We ran RPBE on r²SCAN geometries on the recoil ejection of SiCl from the surface of Cl/Si0.5Ge0.5(100)-(2×1) at a coverage of 1 Cl per dimer atom (SiCl launched as a whole along the outward normal, its Si having 3 bonds to surface Ge and lying 2.03 Å below the outermost atom, 1.22 nm² surface cell, T = 0 K) (remark: not checked against measurements) and found that its frozen-geometry removal energy E_rem of neutral SiCl is 4.58 eV. We ran r²SCAN+rVV10 on the clean GaN(10-10) surface with an adsorbed Au_2 cluster (most stable flat-lying geometry) and found that its d_min(Au-Au) in the cluster is 2.55 angstrom, its minimum distance to surface N atoms is 2.13 angstrom, its cluster net charge from Bader analysis is -0.16 e, its net Hirshfeld spin moment of the cluster is 0.0 μ_B and its binding energy of the cluster to the surface, relative to the free cluster in the same frozen geometry (positive if bound) is 3.36 eV. We ran r²SCAN ΔSCF on r²SCAN+rVV10 geometries on a Si atom (in SiH3; bonded to 3 H, and to Si of the surface) of reacted Si2H6 (split into SiH3 (on Si) and H4OSi (with OH from the slab, with no bond to the surface)) on Si(100)-(2×1), with one OH and one H on each dimer, and every OH on the same side of the row (coverage 0.85 per nm²) (remark: not checked against measurements; other products may be lower) and found that its Si 2p3/2 core-level shift (CLS) from the line of Si with bonds to 3 H and to Si in gas-phase Si2H6 is -1.99 eV, its Si 2p3/2 chemical shift in the initial-state approximation, referenced to silicon bonded to 3 H and one Si in the free Si2H6 molecule is -0.01 eV and its relaxation contribution to the Si 2p3/2 chemical shift, referenced to silicon bonded to 3 H and one Si in the free Si2H6 molecule is -1.98 eV. We ran one-shot HSE06 on r²SCAN+rVV10 orbitals and geometries on an isolated slab with 6 metal-atom layers built from bulk ferroelectric Pca21 HfO2 in the (001) orientation (bulk polarization along c, both surfaces with 2 HCl adsorbed apiece per 26 Å² cell, surface polarity assigned as cleaved) (remark: not checked against measurements) and found that its polymorph energy of the bulk from which the slab was cut, measured from the monoclinic (P21/c) bulk is 71.9 meV per cation. We ran PBE0-D3(BJ)//ωB97X-D3(BJ) on the gas-phase ion-pair formation e⁻ + AlH(CF3) → AlH⁺ + CF3⁻ + e⁻ (remark: not checked against measurements) and found that its thermochemical reaction threshold ΔE(0 K) is 8.52 eV. We ran r2SCAN on F occupying the oxygen site in underdense a-InGaZnO4 (ρ = 4.75 g cm⁻³) (O site, original bond lengths Ga–O 1.88 Å, Zn–O 2.01 Å, In–O 2.26 and 2.45 Å, EF at the CBM, referenced to ½F2 and ½O2) (remark: a learned potential made the glass; not checked against measurements; one site in one model) and found that its charged-state formation energy (q = +1) is -0.77 eV and its charged-state formation energy (q = -1) is -0.22 eV. We ran LDA on r²SCAN+rVV10 geometries on a shorted capacitor of tetragonal (P4mm) PbTiO3 (001) between RuO2-ended SrRuO3(001) electrodes (17 cation planes thick, ending in PbO, cubic perovskite SrRuO3 strained to fit the film, abrupt single-domain model, with Sr in place of all the outermost cations at its top interface, polarized away from the top interface) (remark: not checked against measurements; sensitive to spin; a band edge is near the Fermi level in r2SCAN+rVV10, so carriers may spill into the film; a band edge is near the Fermi level in r2SCAN+rVV10, so carriers may spill into the film in the reference capacitor) and found that its Δ(E_CBM − EF) at the top interface relative to the stoichiometric termination is 0.27 eV. When a C atom (bonded to 3 H and S) of intact adsorbed MeSO3H on Mo(110)-(2×1) with 0.5 ML of O in threefold hollow sites (surface concentration Γ = 0.89 nm⁻²) is calculated with RPBE ΔSCF on r²SCAN+rVV10 geometries (remark: its lab check passed, but had no case like this; at best metastable, as a reacted form is lower), the C 1s core-level binding energy (CLBE, Fermi-level reference, aligned to one measured peak) is 285.81 eV. When AlCl3 on C-type (bixbyite) Y2O3(111) after fluorination to 3.1 bridging F per square nanometre (molecularly adsorbed at 0.52 per nm²) is calculated with HSE06-D3//r²SCAN+rVV10 (remark: not checked against measurements), the adsorption energy relative to ½ Al2Cl6 is -3.10 eV. We ran r²SCAN+rVV10 on the hydroxylated α-Al2O3(0001) surface (15.3 bridging OH/nm²) (cell area 1.37 nm²) and found that its valence band maximum of the slab's upper half relative to vacuum is -5.71 eV and its lowest unoccupied state in the upper half of the slab, referenced to the vacuum level is -0.57 eV. We ran LDA on a 3-layer stack of H-MoTe2 in AbA BcB AbA stacking (stacking listed bottom to top, anions in uppercase, symmetric dual-gate doping, electronic temperature 300 K, fixed atomic positions) (remark: not checked against measurements; rough if the carriers fill a light pocket) and found that its μ − E_VBM at an areal hole density of 3×10¹³ cm⁻² is 1 meV, its μ − E_VBM at an areal hole density of 1×10¹³ cm⁻² is 31 meV, its μ − E_VBM at an areal hole density of 0.3×10¹³ cm⁻² is 63 meV, its Fermi energy measured from the conduction band edge at a sheet electron density of 0.3×10¹³ cm⁻² is -70 meV, its Fermi energy measured from the conduction band edge at a sheet electron density of 1×10¹³ cm⁻² is -37 meV and its Fermi energy measured from the conduction band edge at a sheet electron density of 3×10¹³ cm⁻² is -3 meV. When the reaction aniline → NHPh* + H* (by N-H scission, opening one of the surface's Si-O bonds) on dehydrated a-SiO2 (1.4 free OH nm⁻², strained and exposed Si) (A = 1.45 nm², P = 10 Pa) is calculated with transition-state theory on ωB97M-V//r²SCAN+rVV10 (remark: r2SCAN+rVV10 missed its lab check on sticking probabilities; one patch of a glass that a learned potential made; the slab has a lower form), the activation energy for reaction out of the adsorbed state from the Arrhenius equation at 250 °C is 0.68 eV, the common logarithm of the forward reaction rate coefficient (per second, from the adsorbed state) at 250 °C is 6.5, the log10 of the back-reaction rate constant in s⁻¹ at 250 °C is 4.1 and the log10(forward TOF / s⁻¹) at 250 °C, without the back reaction is 4.4.